YPdCuGa2 [I-4m2, No. 119]
functional: DFT-r2SCAN
calculated VBM–CBM gap: 0.00 eV